DFT results

When Hg9Se (R-3m, rhombohedral) is calculated with r2SCAN+rVV10, the share of sunlight that a flat surface absorbs is 31 %, the plasmonic quality −ε1/ε2 at 633 nm is 0.54 and the reflectance at 633 nm is 65 %.
When Ba6Ge (P-31m, trigonal) is calculated with r²SCAN, the share of sunlight that a flat surface absorbs is 54 %, the plasmonic quality −ε1/ε2 at 555 nm is 0.33, the reflectance at 555 nm is 46 %, the transmittance of daylight through a film 10 nm thick is 48 %, the contrast of the reflectance between polarisations at 555 nm is 3 points and the ratio of the second-greatest to the greatest of the three principal plasma energies is 0.77.
We ran r²SCAN on Sr2AuSi3 (Fmmm, orthorhombic) and found that its share of sunlight that a flat surface absorbs is 59 %, its plasmonic quality −ε1/ε2 at 250 nm is 0.20, its reflectance at 250 nm is 46 % and its transmittance of daylight through a film 10 nm thick is 26 %.
When SrGa4 (I4/mmm, tetragonal) is calculated with r²SCAN, the share of sunlight that a flat surface absorbs is 38 %, the plasmonic quality −ε1/ε2 at 800 nm is 0.00, the reflectance at 800 nm is 55 %, the transmittance of daylight through a film 10 nm thick is 16 % and the contrast of the reflectance between polarisations at 800 nm is 5 points.
When ThCoB (P4/nmm) is calculated with r²SCAN, the share of sunlight that a flat surface absorbs is 43 %, the plasmonic quality −ε1/ε2 at 633 nm is 0.00, the reflectance at 633 nm is 56 %, the contrast of the reflectance between polarisations at 633 nm is 9 points and the ratio of the second-greatest to the greatest of the three principal plasma energies is 0.67.
We ran r²SCAN on PtInGa (F-43m, cubic) and found that its share of sunlight that a flat surface absorbs is 24 %, its plasmonic quality −ε1/ε2 at 633 nm is 2.15, its reflectance at 633 nm is 80 %, its transmittance of daylight through a film 10 nm thick is 51 % and its contrast of the reflectance between polarisations at 633 nm is 0 points.
We ran r²SCAN on AgSb6PTe2 (R-3m, rhombohedral) and found that its share of sunlight that a flat surface absorbs is 15 %, its plasmonic quality −ε1/ε2 at 633 nm is 1.84, its reflectance at 633 nm is 87 %, its transmittance of daylight through a film 10 nm thick is 14 %, its contrast of the reflectance between polarisations at 633 nm is 2 points and its mean ε2 of the transitions between bands from 800 to 2500 nm is 119.7.
We ran r²SCAN on CaMgIn6 (Fm-3m, cubic) and found that its share of sunlight that a flat surface absorbs is 13 %, its plasmonic quality −ε1/ε2 at 532 nm is 2.40, its reflectance at 532 nm is 86 %, its transmittance of daylight through a film 10 nm thick is 20 % and its contrast of the reflectance between polarisations at 532 nm is 0 points.